Computed values

We ran transition-state theory on HSE06-D3(BJ)//r2SCAN+rVV10 on the reaction BuSH → SBu* + H* (by S-H scission, opening one of the surface's Si-N bonds; BuSH = butanethiol) on amorphous Si3N4 slab terminated by F (4.3 per nm²) and NH (4.3 per nm²) (1.16 nm² cell, gas at 10 Pa) (remark: r2SCAN+rVV10 missed its lab check on sticking probabilities; its edge-sharing tetrahedra may be unusually reactive; one patch of a glass that a learned potential made; the product can fall back, so it assumes a further step that takes 1 s; the slab has a lower form) and found that its log10 of the site-normalised net rate (s⁻¹) at 150 °C, parallel reactions not considered is -6.7, its log10 of the site-normalised net rate (s⁻¹) at 250 °C, parallel reactions not considered is -8.0, its log10 of the site-normalised net rate (s⁻¹) at 350 °C, parallel reactions not considered is -8.8 and its log10 of the site-normalised net rate (s⁻¹) at 450 °C, parallel reactions not considered is -9.4.

We ran transition-state theory on r2SCAN+rVV10 on the reaction HfCp(NMe2)3 → C11H22HfN3* + H* (by C-H scission; HfCp(NMe2)3 = (cyclopentadienyl)tris(dimethylamido)hafnium) at a full inhibitor layer of aniline (bound by aniline → C6H6N* + ½ H2; 1.9 per nm²) on bare Ru(0001) (1.57 nm² cell, gas at 10 Pa) (remark: not checked against measurements; assumes that the H is carried off; with estimated vibrations) and found that its log10 of the site-normalised net rate (s⁻¹) at 150 °C, parallel reactions not considered is 1.9, its log10 of the site-normalised net rate (s⁻¹) at 250 °C, parallel reactions not considered is 0.2 and its log10 of the site-normalised net rate (s⁻¹) at 350 °C, parallel reactions not considered is -0.9.

When the reaction RuO4 → RuO3* + O* at a full inhibitor layer of methanethiol (bound by MeSH → CH3S* + ½ H2; 6.1 per nm²), less one molecule per cell, on pristine Cu(111) (1.48 nm² cell, gas at 10 Pa) is calculated with transition-state theory on r2SCAN+rVV10 (remark: not checked against measurements; an unconfirmed saddle; the inhibitors move aside, over an unknown barrier; the product can fall back, so it assumes a further step that takes 1 s; with estimated vibrations), the log10 of the site-normalised net rate (s⁻¹) at 150 °C, parallel reactions not considered is -6.6, the log10 of the site-normalised net rate (s⁻¹) at 250 °C, parallel reactions not considered is -5.2 and the log10 of the site-normalised net rate (s⁻¹) at 350 °C, parallel reactions not considered is -4.2.

We ran transition-state theory on r2SCAN+rVV10 on the reaction MoOF4 → MoOF3* + F* at a full inhibitor layer of aniline (bound by aniline → C6H6N* + ½ H2; 4.5 per nm²), less one molecule per cell, on clean TiN (100) facet (1.78 nm² cell, gas at 10 Pa) (remark: not checked against measurements; from a constrained structure, not a true saddle; with estimated vibrations) and found that its log10 of the site-normalised net rate (s⁻¹) at 250 °C, parallel reactions not considered is 4.2, its log10 of the site-normalised net rate (s⁻¹) at 400 °C, parallel reactions not considered is 4.2 and its log10 of the site-normalised net rate (s⁻¹) at 550 °C, parallel reactions not considered is 4.1.

When the reaction Ru(tmm)(CO)3 → Ru(tmm)(CO)2* + CO (Ru(tmm)(CO)3 = tricarbonyl(trimethylenemethane)ruthenium) at a full inhibitor layer of butanethiol (bound by BuSH + OH* → C4H9S* + H2O; 3.8 per nm²), less one molecule per cell, on native-oxide model for ruthenium consisting of a disordered RuO2 layer on Ru(0001) with 3.8 OH per square nanometre (1.57 nm² cell, gas at 10 Pa) is calculated with transition-state theory on optB88-vdW//r2SCAN+rVV10 (remark: not checked against measurements; a spectator ligand has slipped on or left its metal; an unconfirmed saddle; its electronic state is in doubt; one patch of a glass that a learned potential made; the reference layer relaxed to a lower form; with estimated vibrations), the log10 of the site-normalised net rate (s⁻¹) at 150 °C, parallel reactions not considered is -23.9, the log10 of the site-normalised net rate (s⁻¹) at 250 °C, parallel reactions not considered is -19.6 and the log10 of the site-normalised net rate (s⁻¹) at 350 °C, parallel reactions not considered is -16.6.

We ran transition-state theory on r2SCAN+rVV10 on the reaction Hf(NMe2)4 → Hf(NMe2)3* + NMe2* (Hf(NMe2)4 = tetrakis(dimethylamido)hafnium) at a full inhibitor layer of bis(dimethylamino)dimethylsilane (bound by SiMe2(NMe2)2 → SiC6H17N2* + ½ H2; 2.0 per nm²) on pristine Mo(110) (1.54 nm² cell, gas at 10 Pa) (remark: not checked against measurements; from a constrained structure, not a true saddle; the final products' energy is unknown; the inhibitors move aside, over an unknown barrier; with estimated vibrations) and found that its log10 of the site-normalised net rate (s⁻¹) at 150 °C, parallel reactions not considered is -43.6, its log10 of the site-normalised net rate (s⁻¹) at 250 °C, parallel reactions not considered is -36.4 and its log10 of the site-normalised net rate (s⁻¹) at 350 °C, parallel reactions not considered is -31.6.

We ran transition-state theory on r2SCAN+rVV10 on the reaction O-H* + SiMe2(NMe2)2 → O-SiMe2(NMe2)* + HNMe2 (with further changes of bonds; SiMe2(NMe2)2 = bis(dimethylamino)dimethylsilane) on amorphous WO3 with 4.1 OH per nm² (a model of tungsten's native oxide) (1.46 nm² cell, gas at 10 Pa) (remark: this method missed its lab check on sticking probabilities; a lower path may exist; one patch of a glass that a learned potential made; other bonds change too; the saddle may be that of another motion) and found that its log10 of the site-normalised net rate (s⁻¹) at 150 °C, parallel reactions not considered is 4.3, its log10 of the site-normalised net rate (s⁻¹) at 250 °C, parallel reactions not considered is 4.3, its log10 of the site-normalised net rate (s⁻¹) at 350 °C, parallel reactions not considered is 4.2 and its log10 of the site-normalised net rate (s⁻¹) at 450 °C, parallel reactions not considered is 4.2.

We ran transition-state theory on rev-vdW-DF2//r2SCAN+rVV10 on the reaction O-H* + Ru(EtCp)2 → O-Ru(EtCp)* + EtCpH (Ru(EtCp)2 = bis(ethylcyclopentadienyl)ruthenium) at a full inhibitor layer of butanethiol (bound by BuSH + OH* → C4H9S* + H2O; 2.7 per nm²), less one molecule per cell, on amorphous TiO2 with 4.1×10¹⁴ OH/cm² (1.46 nm² cell, gas at 10 Pa) (remark: not checked against measurements; one patch of a glass that a learned potential made; with estimated vibrations) and found that its log10 of the site-normalised net rate (s⁻¹) at 150 °C, parallel reactions not considered is -17.5, its log10 of the site-normalised net rate (s⁻¹) at 250 °C, parallel reactions not considered is -14.4 and its log10 of the site-normalised net rate (s⁻¹) at 350 °C, parallel reactions not considered is -12.4.

When the reaction O-H* + Mo(PhEt)2 → O-Mo(PhEt)(PhEt·H)* (Mo(PhEt)2 = bis(ethylbenzene)molybdenum) at a full inhibitor layer of trimethoxy(propyl)silane (bound by Si(nPr)(OMe)3 + H* → SiC5H13O2* + CH4O; 2.8 per nm²) on amorphous SiO2 with 4.1×10¹⁴ OH/cm² (1.45 nm² cell, gas at 10 Pa) is calculated with transition-state theory on optB88-vdW//r2SCAN+rVV10 (remark: not checked against measurements; an unconfirmed saddle; one patch of a glass that a learned potential made; the product can fall back, so it assumes a further step that takes 1 s; the slab has a lower form; with estimated vibrations), the log10 of the site-normalised net rate (s⁻¹) at 150 °C, parallel reactions not considered is -40.9, the log10 of the site-normalised net rate (s⁻¹) at 250 °C, parallel reactions not considered is -36.1 and the log10 of the site-normalised net rate (s⁻¹) at 350 °C, parallel reactions not considered is -32.8.

We ran transition-state theory on r2SCAN+rVV10 on the reaction O-H* + WCl5 → O-WCl4* + HCl at a full inhibitor layer of bis(dimethylamino)dimethylsilane (bound by SiMe2(NMe2)2 + H* → SiC4H12N* + C2H7N; 1.8 per nm²) on amorphous Al2O3 with 7.2×10¹⁴ OH/cm² (1.11 nm² cell, gas at 10 Pa) (remark: not checked against measurements; from a constrained structure, not a true saddle; one patch of a glass that a learned potential made; the slab has a lower form; the top may be a constrained point on the way into the layer; with estimated vibrations) and found that its log10 of the site-normalised net rate (s⁻¹) at 250 °C, parallel reactions not considered is 1.2, its log10 of the site-normalised net rate (s⁻¹) at 400 °C, parallel reactions not considered is 0.7 and its log10 of the site-normalised net rate (s⁻¹) at 550 °C, parallel reactions not considered is 0.5.

We ran transition-state theory on HSE06-D3(BJ)//r2SCAN+rVV10 on the reaction OH* + AcOH → OAc* + H2O (AcOH = acetic acid) on Cu2O(100) with a bridging OH density of 5.6 nm⁻², as a model of the native oxide on Cu (1.43 nm² cell, gas at 10 Pa) (remark: r2SCAN+rVV10 missed its lab check on sticking probabilities) and found that its log10 of the site-normalised net rate (s⁻¹) at 150 °C, parallel reactions not considered is 3.4, its log10 of the site-normalised net rate (s⁻¹) at 250 °C, parallel reactions not considered is 2.9, its log10 of the site-normalised net rate (s⁻¹) at 350 °C, parallel reactions not considered is 2.5 and its log10 of the site-normalised net rate (s⁻¹) at 450 °C, parallel reactions not considered is 2.1.

When the reaction [C4H10O3P]H* + Mo(NtBu)2(NMe2)2 → [C4H10O3P]Mo(NtBu)2(NMe2)* + HNMe2 (Mo(NtBu)2(NMe2)2 = bis(tert-butylimido)bis(dimethylamido)molybdenum) at a full inhibitor layer of butylphosphonic acid (bound by BuPO3H2 → PC4H10O3* + ½ H2; 5.4 per nm²), less one molecule per cell, on pristine W(110) (1.48 nm² cell, gas at 10 Pa) is calculated with transition-state theory on r2SCAN+rVV10 (remark: not checked against measurements; a product has no bond to the surface, and might desorb; from a constrained structure, not a true saddle; other bonds change too; the reference layer relaxed to a lower form; the top may be a constrained point on the way into the layer; with estimated vibrations), the log10 of the site-normalised net rate (s⁻¹) at 150 °C, parallel reactions not considered is -9.0, the log10 of the site-normalised net rate (s⁻¹) at 250 °C, parallel reactions not considered is -8.5 and the log10 of the site-normalised net rate (s⁻¹) at 350 °C, parallel reactions not considered is -8.2.

We ran transition-state theory on r2SCAN+rVV10 on the reaction HfCl4 → HfCl3* + Cl* at a full inhibitor layer of hexanethiol (bound by HexSH + OH* → C6H13S* + H2O; 4.2 per nm²), less one molecule per cell, on amorphous HfO2 with 6.7×10¹⁴ OH/cm² (1.19 nm² cell, gas at 10 Pa) (remark: not checked against measurements; an unconfirmed saddle; one patch of a glass that a learned potential made; the product can fall back, so it assumes a further step that takes 1 s; with estimated vibrations) and found that its log10 of the site-normalised net rate (s⁻¹) at 150 °C, parallel reactions not considered is -8.6, its log10 of the site-normalised net rate (s⁻¹) at 250 °C, parallel reactions not considered is -6.9 and its log10 of the site-normalised net rate (s⁻¹) at 350 °C, parallel reactions not considered is -5.7.

We ran transition-state theory on HSE06-D3(BJ)//r2SCAN+rVV10 on the reaction O-H* + HfCl4 → O-HfCl3* + HCl at a full inhibitor layer of butylphosphonic acid (bound by BuPO3H2 + OH* → PC4H10O3* + H2O; 4.7 per nm²), less one molecule per cell, on amorphous Ta2O5 with 4.7×10¹⁴ OH/cm² (1.27 nm² cell, gas at 10 Pa) (remark: not checked against measurements; an unconfirmed saddle; one patch of a glass that a learned potential made; the reference layer relaxed to a lower form; the slab has a lower form; with estimated vibrations) and found that its log10 of the site-normalised net rate (s⁻¹) at 150 °C, parallel reactions not considered is -12.4, its log10 of the site-normalised net rate (s⁻¹) at 250 °C, parallel reactions not considered is -7.5 and its log10 of the site-normalised net rate (s⁻¹) at 350 °C, parallel reactions not considered is -4.3.

We ran transition-state theory on rev-vdW-DF2//r2SCAN+rVV10 on the reaction C2H3O2* → CH3* + CO2 at a full inhibitor layer of acetic acid (bound by AcOH → C2H3O2* + ½ H2; 6.8 per nm²) on bare Co(0001) (1.47 nm² cell) (remark: r2SCAN+rVV10 missed its lab check on layers' densities and losses; faster ways of decomposing weren't searched; other bonds change too; with estimated vibrations) and found that its log10 of the site-normalised net rate (s⁻¹) at 150 °C, parallel reactions not considered is -12.3, its log10 of the site-normalised net rate (s⁻¹) at 250 °C, parallel reactions not considered is -7.4, its log10 of the site-normalised net rate (s⁻¹) at 350 °C, parallel reactions not considered is -4.1 and its log10 of the site-normalised net rate (s⁻¹) at 450 °C, parallel reactions not considered is -1.7.

When the reaction O-H* + MoO2Cl2 → O-MoO2Cl* + HCl at a full inhibitor layer of (dimethylamino)trimethylsilane (bound by SiMe3(NMe2) + H* → SiC3H9* + C2H7N; 3.0 per nm²), less one molecule per cell, on hydroxylated monoclinic ZrO2(-111), with 4.5 bridging OH per nm² (1.33 nm² cell, gas at 10 Pa) is calculated with transition-state theory on optB88-vdW//r2SCAN+rVV10 (remark: not checked against measurements; from a constrained structure, not a true saddle; the products lie above the transition state; with estimated vibrations), the log10 of the site-normalised net rate (s⁻¹) at 250 °C, parallel reactions not considered is 4.2, the log10 of the site-normalised net rate (s⁻¹) at 400 °C, parallel reactions not considered is 4.2 and the log10 of the site-normalised net rate (s⁻¹) at 550 °C, parallel reactions not considered is 4.1.